[hybrid DFT (HSE06)] AuPdTi (space group I4mm, tetragonal), -1.5% biaxial strain in the (110) plane: calculated band gap = 0.00 eV
[DFT-PBEsol] CoNbTa (space group Imma, orthorhombic), on the lattice of NbTaV (remark: without LO-TO splitting): highest zone-center phonon = 270 cm-1
[HISS] AlLaPd2 (space group R-3m, rhombohedral): density of states within about 0.2 eV of the Fermi level = 0.434 states/eV per atom, mean Fermi velocity = 6.684 10⁵ m/s, shear modulus (Hill average) = 31.07 GPa, Young's modulus (Hill average) = 83.53 GPa, elastic constant C11 = 148.6 GPa, elastic constant C12 = 74.63 GPa
[DFT (r2SCAN)] rutile hafnium oxide (space group P42/mnm, tetragonal), at 2.5 GPa: lowest optical phonon at the zone centre (negative if imaginary) = 96.97 cm⁻¹
[hybrid DFT (HSE06)] BaCa2OSb2Sr (space group I4mm, tetragonal), -2.4% biaxial strain in the (001) plane: calculated smallest direct gap = 1.138 eV, energy relative to the unstrained cell = 11.57 meV/atom, mean in-plane stress, positive in tension = -2.734 GPa
[DFT (r2SCAN)] Ruddlesden-Popper barium orthostannate, +2% uniaxial strain along [110], other dimensions held: energy relative to the unstrained cell = 3.803 meV/atom, uniaxial stress, positive in tension = 3.614 GPa
[DFT (r2SCAN)] CuTe4Zn3 (space group P-43m, cubic), -2% biaxial strain in the (110) plane: density = 5.934 g/cm³, mean distance to the nearest neighbour = 2.568 Å, shortest distance from Te to its first shell of neighbours = 2.538 Å, longest distance from Te to its first shell of neighbours = 2.623 Å, strain normal to the (110) plane = 1.850 %
[optB86b-vdW] As4B5N (space group Imm2, orthorhombic) (remark: doubtful: it includes the strain energy of another functional's geometry): formation energy = 0.01 eV/atom
[DFT-PBEsol] Nb4RuAlN2 (space group P-6m2): resistivity at 300 K = 62.4 μΩ cm
[hybrid DFT (HSE06)] AuCuHfIn (space group F-43m, cubic), on the lattice of HfPdCuIn: calculated band gap = 0.00 eV
[DFT-PBEsol] GePtSiZr (space group Pmn21, orthorhombic) (remark: without LO-TO splitting): highest zone-center phonon = 352 cm-1
[DFT (r2SCAN)] O6SbScZn2 (space group R3, rhombohedral), +2.4% uniaxial strain along [0001]: calculated band gap = 3.24 eV
[hybrid DFT (HSE06)] HgPb2Se6Sn3 (space group C2/m, monoclinic), -1% uniaxial strain along [010]: calculated smallest direct gap = 0.699 eV
[DFT (LDA)] HfO4ScTi2 (space group P2/m, monoclinic), on the lattice of ScHfTi2N4: density of states within about 0.2 eV of the Fermi level = 0.497 states/eV per atom
[SevenNet-0 (machine-learned potential)] MgRuRhSi (space group F-43m): formation energy = -0.59 eV/atom
[optB88-vdW] CsRbH2 (space group R3m): bulk modulus = 12 GPa